crystal & system & theory & remark & segregation energy from the film's middle (negative if favorable) [eV per Ba] \\
\hline
a free-standing (001) film of 6 cation layers cut from polar orthorhombic (Pca21) ZrO2 & polar axis c, 1×2 cell, with 2 × (OH⁻ added on the positive face and H⁺ added on the negative face), doped with 1 Ba for Zr and 1 O vacancy per 53 Å² cell, dopants in the outermost cation layer at the polarization's positive face & LDA on r²SCAN+rVV10 geometries & the same calculation in r2SCAN+rVV10 missed its lab check; includes a lasting rearrangement of the host & -1.992 \\